{"formula": "In4Ga4Al4P11N", "sg": "Fmm2", "xc": "DFT (PBEsol)", "excess enthalpy over a mechanical mixture of Pmm2 InGaAlN3 and Pmm2 InGaAlP3 [meV atom⁻¹]": 36.30}